First-principles data

[HISS] hydrogen interstitial defect in amorphous In-W-Zn oxide of metal composition In:W:Zn = 3:1:2, 155-atom supercell, sample 5 (remark: a learned potential made the glass; the activation energy is too high, to judge by measurements on In-Ga-Zn oxides): long-range migration enthalpy E_m from the ground-state site, q = +1 = 1.36 eV